Simulation summary

Formula; Case; Theory; Remark; Electric quadrupole interaction constant C_Q(⁶⁷Zn) [MHz]
amorphous InGaZnO4 of low density (5.24 g/cm³); "Zn atom (bonded to 4 O; 2.16 Å from the defect) at an O vacancy (charge +2; the missing O was bonded to 2 In and 2 Zn; nearest metals In at 2.0 Å, Zn at 2.2 Å, Zn at 2.3 Å, Ga at 3.4 Å and Ga at 3.8 Å)"; LAK on r²SCAN geometries; "such values missed their lab check; a learned potential made the glass; includes a lasting rearrangement of the glass"; 38.9